BEEF-vdW on rescaled rev-vdW-DF2 geometries gives subsurface interstitial Cl under the Si/Ti-terminated C54-TiSi2(131) surface (axes a < b < c, 1.4 Cl atoms/nm², most stable site 2.15 to 4.3 Å deep) (remark: the same calculation in rev-vdW-DF2 missed its lab check on pure metals; a host atom moved far off its site; metastable, as a structure with a displaced host atom lies over 1 eV lower) a Cl absorption energy relative to gas-phase HCl − ½ H2 (negative = exothermic) of 4.92 eV and an energy with respect to surface-adsorbed Cl of 6.85 eV.
BEEF-vdW on rescaled rev-vdW-DF2 geometries gives an interstitial O atom beneath the Rh(100) surface (1.7 O nm⁻², minimum-energy site for 2.15 Å ≤ depth ≤ 4.3 Å) (remark: the same calculation in rev-vdW-DF2 missed its lab check on pure metals) a reaction energy for H2O(g) → O(absorbed) + H2(g) (negative if exothermic) of 3.52 eV and an energy with respect to surface-adsorbed O of 3.07 eV.
rev-vdW-DF2 gives an interstitial Cl atom beneath the W(100) surface (1.2 Cl nm⁻², minimum-energy site for 2.15 Å ≤ depth ≤ 4.3 Å) (remark: this method missed its lab check on pure metals) a Cl absorption energy relative to gas-phase HCl − ½ H2 (negative = exothermic) of 8.08 eV and an energy with respect to surface-adsorbed Cl of 10.44 eV.
r2SCAN+rVV10 on rescaled rev-vdW-DF2 geometries predicts that P at a subsurface interstitial site of Si-terminated TaSi2(10-12) (P areal density 1.0 nm⁻², energetically preferred site in the top 2.15 Å of the solid) (remark: the same calculation in rev-vdW-DF2 missed its lab check on pure metals; a host atom moved far off its site; metastable, as a structure with a displaced host atom lies over 1 eV lower) has an energy change on absorbing one phosphorus atom from PH3 gas, leaving 3/2 H2 in the gas phase (negative if energy is released) of 2.88 eV and an energy with respect to surface-adsorbed P of 4.28 eV.